Calculated properties

Q: What does DD-PBE0 on HSE06 geometries give for Ga on Ge's site next to S on Ge's site in diamond-cubic Ge in Fd-3m (at the measured lattice, charge 0, spin 1/2, about C3v symmetry, nucleus: Ge with 4 Ge at 2.45 Å, 7.94 Å from the atom with the most spin, mean of 6 alike) (remark: the cell is far too small for this state; sensitive to the k-mesh; the isotropic part lacks core polarization)?
A: The isotropic ⁷³Ge hyperfine constant is -13.1 MHz and the b(⁷³Ge) (hyperfine tensor with A∥ = a + 2b) is -0.23 MHz.

Task: estimate the rev-vdW-DF2 result for the dissociation of adsorbed NH2N into adsorbed NH2 and N on Ir(100) (remark: this method missed its lab check).
Answer: reaction barrier measured from the adsorbed reactant 0.56 eV

Q: What does DD-r²SCAN give for As_{Al} in α-Al2O3 (total magnetization (μB): 0 for q = 0, 1 for q = -1) (remark: from an extrapolated curve; such barriers missed their lab check, and real ones can be far lower)?
A: The classical activation energy for electron capture at charge 0, from the CC diagram is 0.01 eV.

Q: What does RPBE//rev-vdW-DF2 give for the reaction SiCl* + H* → HCl* + Si* on Ni-terminated δ-Ni2Si(100) (axes b < a < c) precovered with 15.3 Si per nm² (in-plane cell area 1.05 nm²) (remark: not checked against measurements; the surface itself rearranges)?
A: The reaction energy at infinite separation of the adsorbed species is 1.17 eV.

Task: estimate the hybrid DFT (HSE06) result for Cr_{Al} in luzonite Ga3AlAs4 in #215 (atomically ordered alloy, each species in equilibrium with its pure elemental phase) (remark: a hybrid suits this metal reservoir poorly; not checked against measurements).
Answer: midgap formation energy 1.74 eV, stable charge state q at midgap EF -1 e, E_form at the VBM (q = +1) 1.63 eV, E_form at the VBM (q = 0) 1.83 eV and E_form at the VBM (q = -1) 2.57 eV

Task: estimate the TASK on r²SCAN geometries result for AlSb (F-43m) with O on 3.12% of the Sb sites (5.4×10²⁰ cm⁻³) (periodic array of neutral dopants, at the undoped r2SCAN+rVV10 lattice, site symmetry 3m, no spin-orbit coupling) (remark: not checked against measurements).
Answer: majority-spin VB edge shift (doped − undoped), lowest split level -0.109 eV, majority-spin spectral weight of the lowest VBM sublevel 20 %, doping-induced valence-band-edge shift ΔEv for the second-lowest split component (majority spin) -0.040 eV, spectral weight of the second-lowest VBM-derived level (majority spin) 58 %, shift on doping of the third-lowest level into which the valence band edge splits, majority spin 0.261 eV and percentage spectral weight of the third-lowest split VBM level, majority-spin channel 10 %

Task: estimate the ωB97M-V/SMD//B3LYP-D4 with 12 explicit outer waters and a learned potential's vibrations result for the aqueous conversion of [Cu(C6H15NO3)(H2O)]²⁺ (trigonal bipyramidal, doublet, ligand bound by 3 alcohol OH and 1 amine N, protonated at coordinated alcohol O ×3) to [Cu(C6H15NO3)(H2O)3]²⁺ (octahedral, doublet, ligand bound by 2 alcohol OH and 1 amine N, protonated at alcohol O and coordinated alcohol O ×2) (balanced by liquid water; ligand, in any protonation state: triethanolamine) (remark: not checked against measurements; unsure by about 10 kJ/mol).
Answer: standard Gibbs free energy change at 25 °C 8.0 kJ/mol

Task: estimate the ωB97M-V//ωB97X-D3(BJ) result for the gas-phase dissociative electron attachment e⁻ + WO2(NEt2)2 → WO2(NEt2) + NEt2⁻ (remark: not checked against measurements).
Answer: thermochemical onset at 0 K 3.16 eV

Q: What does r²SCAN+rVV10 give for polar orthorhombic (Pca21) ZrO2 with La on 6.25% of the cation sites and compensating vacancies on 1.56% of the O sites ((001) epitaxial film, biaxial strain of +3%, alloy modelled by one Zr30La2O63 SQS, spatially uniform switching by oxygen transit through the metal planes, via Pbcm) (remark: not checked against measurements)?
A: The energy barrier for polarization reversal is 143.0 meV per formula unit, the energy offset of the reversed-polarization state from the starting state, without dopant migration is 7.4 meV per formula unit and the spontaneous polarization Ps (half the switched charge along c) is 72.2 μC/cm².

Task: estimate the HISS result for a near-interface Ge vacancy in SiO2/Si0.5Ge0.5(001) (Si0.5Ge0.5 pseudomorphic to Si) (2.0 Å deep in Si0.5Ge0.5 from interface 2, site coordinated by 1 Ge and 3 Si) (remark: one site in one model; one charge is only metastable; the defect moves or rebonds away from this site; includes a wider rearrangement of the stack; not converged with the cell's size; the same calculation in HSE06 missed its lab check).
Answer: thermodynamic charge-state transition energy (+2/0) from the valence band top of Si0.5Ge0.5 -0.81 eV, thermodynamic charge-state transition energy (+1/0) from the valence band top of Si0.5Ge0.5 -1.02 eV and thermodynamic charge-state transition energy (0/-1) from the valence band top of Si0.5Ge0.5 1.30 eV

Q: What does DFT (r2SCAN) give for the 17 O atoms (those within 4 Å of the defect) at an O vacancy holding two H (charge 0; as two H on metals; the missing O was bonded to 1 In, 1 Ga and 1 Zn; nearest metals Zn at 2.1 Å, Ga at 2.2 Å, In at 2.6 Å, Ga at 2.8 Å and Zn at 3.1 Å) in a-In–Ga–Zn–O with cation ratio In:Ga:Zn = 1:4:1 (remark: not checked against measurements; a learned potential made the glass)?
A: The average initial-state O 1s core-level binding energy shift relative to the same atoms in the defect-free structure is 0.03 eV.

Q: What does DFT (r2SCAN) give for a Zn atom (bonded to 4 O; 3.81 Å from the defect) at an O vacancy with one H 2.1 Å away (charge -1; as H on metal; the missing O was bonded to 1 Ga and 3 Zn; the metals nearest to the vacant site are Ga at 1.7 Å, Zn at 1.8 Å, Zn at 2.0 Å, Zn at 2.6 Å and Zn at 2.7 Å) in amorphous InGaZnO4 quenched at 270 K/ps (remark: not checked against measurements; a learned potential made the glass; it may ionize in a larger cell; metals trap two of the electrons, and in HSE06 such forms are almost never as stable as charge +1; includes a lasting rearrangement of the glass; without the cell's charged background, about 0.2 eV higher per unit of positive charge; with the core hole its sign may differ)?
A: The initial-state chemical shift of the Zn 1s binding energy from its mean in the defect-free film is 0.14 eV and the Zn 1s binding energy shift without final-state effects, relative to the same atom in the absence of the defect is -0.12 eV.

Task: estimate the HISS result for Os_{Al} in AlN (total magnetization (μB): 1 for q = 0, 2 for q = -1) (remark: such values missed their lab check).
Answer: relaxation energy in charge state 0, from the equilibrium geometry of charge state -1 0.76 eV, Huang-Rhys parameter for charge state 0, from the relaxed geometry of charge state -1 12, effective mode energy in charge state 0, one-dimensional 0/-1 configuration coordinate 56 meV, relaxation energy in charge state -1, from the equilibrium geometry of charge state 0 0.76 eV, Huang-Rhys parameter for charge state -1, from the relaxed geometry of charge state 0 12 and effective mode energy in charge state -1, one-dimensional 0/-1 configuration coordinate 54 meV

Task: estimate the hybrid DFT (HSE06) result for an N atom (bonded to 1 H at 1.02 Å and 2 Si at 1.72 to 1.75 Å; 2.5 Å from the defect's centre; 2.6 Å into the amorphous Si3N4 from the interface at the Ga face (0001) of GaN) at an N dangling bond (backed by two Si and one Ga) (charge 0; spin moment 1 μB; 1.1 Å into the amorphous Si3N4 from the interface at the Ga face (0001) of GaN) in a stack of Si3N4/GaN structure with polar interfaces (remark: one small model of the interface).
Answer: net charge on N from ground-state IAO population analysis -0.94 e

Task: estimate the rev-vdW-DF2 result for outward N diffusion at Pt(111) (surface coverage of 10.6 N atoms per nm², 5 per supercell, most weakly adsorbed atom going from its most favorable site no deeper than 2.15 Å to its most favorable surface site, the rest left on the surface) (remark: not checked against measurements).
Answer: Ea (overall, without ZPE) 1.37 eV, ZPE-corrected barrier minus uncorrected barrier -0.03 eV and prefactor of the rate constant at 300 °C 8.4e+12 s⁻¹

Task: estimate the r²SCAN+rVV10 with HSE06 band edges result for Sr_{Cd} in hexagonal CdSe (remark: a further charge may be stable).
Answer: stable dopant charge state q (the only one) 0.00 e

Task: estimate the DFT (r2SCAN) result for Ti on the Mo site at the coincidence interface between tetragonal MoSi2(110) and N-terminated TiN(111) (solute occupying the most open Mo site, one per 0.71 nm², surface cells matched 4:9, rotated by 0.1°, TiN strained 0.9% and 0.6%) (remark: not checked against measurements; an idealized interface, with no sites tried inside the TiN).
Answer: ΔE_seg from a substitutional site in bulk MoSi2 (negative = attractive) 0.19 eV

Task: estimate the r²SCAN+rVV10 result for the reaction Si-O + HBr → Si-Br + H-O of one molecule with one Si-O bond in amorphous SiO2 of ordinary density, built by bond switching (at one 1.62 Å bond picked for a low transition state, with the attacked Si bonded to 4 O, and the leaving O to 2 Si at an angle of 122° to the bond) (remark: barely checked against measurements; the glass is a bond-switching model; probably about 0.2 eV too low, to judge by coupled cluster on molecules; the attacked bond doesn't fully break).
Answer: ΔE‡ (relative to the separated gas molecule and glass) 0.58 eV and barrier to reaction from the molecule's energetically most favourable state beside the bond 0.44 eV

Q: What does hybrid DFT (HSE06) give for interstitial O near the interface of Hf0.5Zr0.5O2/SiO2 on Si(001) (4.6 Å into the amorphous Hf0.5Zr0.5O2 from interface 3, the second interface of SiO2 with Hf0.5Zr0.5O2, bonded to 1 Hf + 2 Zr at charge -2) (remark: one site in one model; shallow levels aren't counted)?
A: The thermodynamically stable charge state across the entire band gap of Si is -2 e.

Task: estimate the RPBE ΔSCF on r²SCAN+rVV10 geometries result for a C atom (bonded to 3 H and Ga, and to Ta of the surface; one of 2 alike) of intact adsorbed GaMe3 on clean, distorted cubic TaN(100) surface (surface coverage 0.65 nm⁻²) (remark: its lab check passed, but had no case like this; the thin slab distorts; the surface is metastable, as it has a lower form; the slab is probably too thin, so it may be 0.4 eV off).
Answer: C 1s core-level binding energy (CLBE, Fermi-level reference, aligned to one measured peak) 284.77 eV

Task: estimate the r²SCAN ΔSCF on r²SCAN+rVV10 geometries result for a surface Ti atom (bonded to 4 O, and to 2 F of the adsorbate; 1.2 Å below the adsorbate-free surface's top heavy atom; Ti-O 1.78 to 2.08 Å, Ti-adsorbate F 1.98 to 2.06 Å) beside reacted MoF6 (split into F4MoO (with O from the slab, on O and Ti) and 2 × F (on Ti)) on pristine rutile TiO2(110) (surface coverage 0.87 nm⁻²) (remark: its lab check passed, but had no case like this; other products may be lower; less sure for a transition metal in a compound).
Answer: Ti 2p3/2 chemical shift referenced to the substrate's own Ti 2p3/2 line -0.03 eV, initial-state contribution to the substrate-referenced titanium 2p3/2 binding-energy shift -0.28 eV and screening component of the substrate-referenced titanium 2p3/2 binding-energy shift 0.25 eV

Q: What does ωB97M-V//r²SCAN+rVV10 give for the etch reaction MgF2(s) + H2O(g) → MgF(OH)(g) + HF(g) of bulk MgF2 in P42/mnm (remark: only r2SCAN+rVV10 has a lab check's verdict)?
A: The net reaction energy per atom removed is 4.82 eV.

Task: estimate the PBE0-D3(BJ) on r²SCAN+rVV10 geometries result for the reaction Si-O + CH3OH → Si-OCH3 + H-O of one molecule with one Si-O bond in BPSG with an atomic ratio B:P:Si = 3:2:14 (modeled as Si28B6P4O75) (one site selected for low TS energy, d(Si–O) = 1.63 Å, ∠Si–O–P = 151°, attacked Si with 4 O neighbors, leaving O with 1 P and 1 Si) (remark: the glass is a bond-switching model).
Answer: calculated Eg(Γ) before the molecule arrives 7.81 eV, calculated cell bandgap at the Γ point with the molecule adjacent, prior to reaction 6.48 eV, calculated supercell bandgap at the Γ point in the transition state 7.16 eV and calculated zone-centre energy gap of the cell at the product geometry 7.68 eV

Task: estimate the DFT (r2SCAN) result for a Ga atom (bonded to 4 O; 3.94 Å from the defect) at an O vacancy with one H 2.5 Å away (charge -1; as H on metal; the missing O was bonded to 2 Ga and 1 Zn; the metals nearest to the vacant site are Ga at 1.4 Å, Zn at 1.6 Å, Ga at 2.9 Å, Ga at 3.4 Å and Zn at 3.4 Å) in a-In–Ga–Zn–O with cation ratio In:Ga:Zn = 2:3:1 (remark: not checked against measurements; a learned potential made the glass; metals trap two of the electrons, and in HSE06 such forms are almost never as stable as charge +1; without the cell's charged background, about 0.2 eV higher per unit of positive charge; with the core hole its sign may differ).
Answer: initial-state chemical shift of the Ga 1s binding energy from its mean in the defect-free film -0.17 eV and Ga 1s binding energy shift without final-state effects, relative to the same atom in the absence of the defect -0.28 eV